Computed values

quartz (silicon dioxide) (P3221), aluminum substituting for silicon neighboring carbon substituting for oxygen, charge +1, C1 symmetry
functional: DFT-r2SCAN
bond length C-O (at the defect): 1.288 Å
net spin moment: 0 μB